Calculated properties

crystal, case, theory, remark, energy of segregation from the same kind of site in bulk NiSi to the most stable site (negative if bound) [eV]
substitutional Co (Ni site) at the (011) twin boundary of NiSi in the MnP structure, solute concentration per unit boundary area: 1.51 nm⁻², RPBE, not checked against measurements; the solute's site lies off the boundary plane, -0.02